LaBO3 [Cmcm]
functional: Slack's formula on r2SCAN's elastic constants
Slack-model lattice thermal conductivity κL at 300 K: 1.4 W/(m·K)

rhombohedral CrO6V2Zr [R3, rhombohedral]
functional: Slack's formula on r2SCAN's elastic constants
Slack-model lattice thermal conductivity κL at 300 K: 11.5 W/(m·K)